Simulation summary

We ran OFR2 on GaSeF (space group Pnnm) (remark: doubtful: it includes the strain energy of another functional's geometry) and found that its heat of formation is -1.43 eV/atom.

When Hf4InGaN2 (space group P-6m2) is calculated with r2SCAN+SOC (remark: doubtful: it includes the strain energy of another functional's geometry), the heat of formation is -1.18 eV/atom.

When orthorhombic RbKCdSi (rubidium potassium cadmium silicide) (space group Amm2) is calculated with PET-OMat-S (machine-learned potential), the heat of formation is -0.01 eV/atom.

When rhombohedral Ag<sub>2</sub>IrBr<sub>6</sub> (silver iridium bromide) (space group R-3) is calculated with r2SCAN+D3(BJ)-ATM (remark: doubtful: it includes the strain energy of another functional's geometry), the heat of formation is -0.57 eV/atom.

When tetragonal MgTaIr<sub>2</sub> intermetallic (space group P4/mmm) is calculated with PBEsol, the heat of formation is -0.52 eV/atom.

We ran r2SCAN+rVV10 on monoclinic PdSiS<sub>3</sub> (space group C2/m) and found that its heat of formation is -0.69 eV/atom.

We ran LDA on monoclinic Y<sub>2</sub>SSe<sub>2</sub> (space group C2/m) and found that its heat of formation is -2.12 eV/atom.

When monoclinic Cu<sub>3</sub>AlIn<sub>2</sub>Se<sub>6</sub> (copper aluminum indium selenide) (space group C2) is calculated with rVV10, the heat of formation is -0.32 eV/atom.

We ran LDA on orthorhombic Ca<sub>2</sub>Pd<sub>2</sub>Ag intermetallic (space group Immm) (remark: doubtful: it includes the strain energy of another functional's geometry) and found that its heat of formation is -0.59 eV/atom.

We ran PBEsol on trigonal Zn<sub>3</sub>CdS<sub>2</sub>Te<sub>2</sub> (space group P3m1) and found that its heat of formation is -0.52 eV/atom.

We ran SevenNet-l3i5 (machine-learned potential) on trigonal Hf<sub>6</sub>CN (space group P312) and found that its heat of formation is -0.77 eV/atom.

We ran r2SCAN+SOC on TaRh6Pt5 (space group Cmmm) (remark: doubtful: it includes the strain energy of another functional's geometry) and found that its heat of formation is -0.28 eV/atom.

We ran PBEsol on eta-Ti<sub>3</sub>N<sub>2</sub> and found that its heat of formation is -1.65 eV/atom.

We ran WC on cubic Zn<sub>4</sub>CuNiSe<sub>8</sub> (zinc copper nickel selenide) (space group F-43m) (remark: doubtful: it includes the strain energy of another functional's geometry) and found that its heat of formation is -0.17 eV/atom.

When tetragonal LaBaS<sub>2</sub>F (space group P4/nmm) is calculated with PET-MAD-S 1.6 (machine-learned potential), the heat of formation is -3.00 eV/atom.

We ran PBEsol on AgCuIn2Te2S2 (space group Fmm2) and found that its heat of formation is -0.30 eV/atom.

We ran r²SCAN on orthorhombic BaAg<sub>5</sub>Zn<sub>2</sub> intermetallic (space group Immm) and found that its heat of formation is -0.09 eV/atom.

When Hf3S4Se2 (space group P31m) is calculated with rVV10, the heat of formation is -1.56 eV/atom.

When orthorhombic Zr<sub>3</sub>MoZn<sub>2</sub> intermetallic (space group Cmmm) is calculated with N12, the heat of formation is -0.20 eV/atom.

We ran rev-vdW-DF2 on W7Ag (space group Cmmm) (remark: doubtful: it includes the strain energy of another functional's geometry) and found that its heat of formation is 0.17 eV/atom.

We ran SCAN on monoclinic B<sub>3</sub>PAsSb (space group Cm) (remark: doubtful: it includes the strain energy of another functional's geometry) and found that its heat of formation is -0.01 eV/atom.

When tetragonal Li<sub>4</sub>AlGa<sub>3</sub>Se<sub>8</sub> (lithium aluminum gallium selenide) (space group I-4m2) is calculated with MS-B86bl (remark: doubtful: it includes the strain energy of another functional's geometry), the heat of formation is -0.93 eV/atom.

We ran SevenNet-l3i5+D3(BJ) (machine-learned potential) on triclinic SiGe<sub>3</sub>S<sub>4</sub>Se<sub>4</sub> (space group P1) and found that its heat of formation is -0.37 eV/atom.

We ran r²SCAN on triclinic SnCd<sub>2</sub>GePSb<sub>3</sub> (space group P1) and found that its heat of formation is -0.06 eV/atom.